Si2CGe(11-20) surface (No. 156), t_film = 3.4 Å by DFT-PBE (remark: doubtful: it includes the strain energy of another functional's geometry) => γ_surf 0.42 J/m^2
NiIn2(101) surface (No. 140), t_film = 6.3 Å by DFT-PBE => γ_surf 0.69 J/m^2
PtNiAl2(110) surface (No. 47), t_film = 8.5 Å by DFT-r2SCAN (remark: doubtful: it includes the strain energy of another functional's geometry) => γ_surf 1.43 J/m^2
L12 NbCo3(111) surface (No. 221), t_film = 6.2 Å by DFT-PBE (remark: doubtful: it includes the strain energy of another functional's geometry) => γ_surf 2.63 J/m^2
β-Sn-type InSb(100) surface, t_film = 8.7 Å by DFT-PBEsol => γ_surf 0.45 J/m^2
rock-salt HfC (Fm-3m), (001) surface, 11.6 Å film by DFT-PBE => γ_surf 1.74 J/m^2 [expt.: HfC (phase not stated): mean surface energy 2.13 J/m² (1723 K, multiphase equilibrium)]
rock-salt ScN(110) surface, t_film = 6.4 Å by DFT-PBE => γ_surf 2.47 J/m^2
Co2NiSi6(100) surface (No. 71), t_film = 5.7 Å by PET-OMAD-S (machine-learned potential) => γ_surf 1.88 J/m^2
NiAl3(010) surface (No. 12), t_film = 5.6 Å by EAM (force field) => γ_surf 1.24 J/m^2
Mg2ZnS3 (P-3m1), (11-20) surface, 7.3 Å film by DFT-PBEsol => γ_surf 0.78 J/m^2
TiNbSi2(100) surface (No. 71), t_film = 3.6 Å by DFT-PBE => γ_surf 1.95 J/m^2
wurtzite BeO (P63mc), (10-10) surface, 7.0 Å film by DFT (LDA) (remark: doubtful: it includes the strain energy of another functional's geometry) => γ_surf 2.08 J/m^2
TiMoSi4(110) surface (No. 22), t_film = 8.2 Å by DFT-PBEsol (remark: doubtful: it includes the strain energy of another functional's geometry) => γ_surf 2.59 J/m^2
Ta2NbRu3(110) surface (No. 123), t_film = 4.3 Å by SevenNet-l3i5 (machine-learned potential) => γ_surf 1.75 J/m^2
rutile-type SiO2(100) surface, t_film = 12.6 Å by SevenNet-l3i5+D3(BJ) (machine-learned potential) => γ_surf 1.55 J/m^2 [expt.: SiO2 (phase not stated): mean surface energy 0.287 J/m²]
WCrGe2Si2(010) surface (No. 38), t_film = 6.9 Å by MACE-MPA-0 (machine-learned potential) => γ_surf 1.39 J/m^2
CrB-type CaSi(001) surface, t_film = 7.8 Å by DFT-PBE => γ_surf 0.82 J/m^2
WMo5(100) surface (No. 10), t_film = 5.4 Å by PET-OMat-S (machine-learned potential) => γ_surf 2.93 J/m^2
CrPtTe2(11-20) surface (No. 164), t_film = 8.4 Å by PET-OMat-S (machine-learned potential) => γ_surf 0.34 J/m^2
Zn2SSe(11-20) surface (No. 160), t_film = 3.9 Å by DFT (LDA) => γ_surf 0.48 J/m^2
Cd3Zn2S2Se3(010) surface (No. 8), t_film = 6.2 Å by PET-OMAD-S (machine-learned potential) => γ_surf 0.41 J/m^2
LaPd2Ge2(100) surface (No. 139), t_film = 6.5 Å by DFT-r2SCAN => γ_surf 1.32 J/m^2
CoPt2Ni(110) surface (No. 47), t_film = 6.4 Å by PET-OMat-S (machine-learned potential) => γ_surf 1.73 J/m^2
Mn2SiGe(001) surface (No. 4), t_film = 9.2 Å by SevenNet-l3i5 (machine-learned potential) => γ_surf 1.67 J/m^2
MoSi2C3(010) surface (No. 44), t_film = 14.5 Å by DFT (LDA) (remark: doubtful: it includes the strain energy of another functional's geometry) => γ_surf 1.70 J/m^2
PtNiGa2 (P4/mmm), (110) surface, 8.5 Å film by DFT (LDA) (remark: doubtful: it includes the strain energy of another functional's geometry) => γ_surf 1.22 J/m^2
ZrTiSi4(110) surface (No. 22), t_film = 8.6 Å by DFT-PBE => γ_surf 1.98 J/m^2
CoCu(11-20) surface (No. 187), t_film = 6.1 Å by WC (remark: doubtful: it includes the strain energy of another functional's geometry) => γ_surf 2.61 J/m^2
Au2InSb(010) surface (No. 11), t_film = 8.6 Å by DFT-PBE => γ_surf 0.28 J/m^2
chalcopyrite AgInTe2(110) surface, t_film = 9.1 Å by DFT-PBEsol => γ_surf 0.30 J/m^2
In(001) surface (No. 229), t_film = 5.7 Å by DFT-PBE => γ_surf 0.41 J/m^2 [expt.: In (I4/mmm): mean surface energy 0.674 J/m² (high temperature, near melting point)]
VNbCN (P3m1), (11-20) surface, 8.7 Å film by DFT-PBE => γ_surf 2.51 J/m^2